orthorhombic GeO4Sn (space group #65) was studied in mBEEF, where its conduction-band effective mass equals 0.22 mₑ.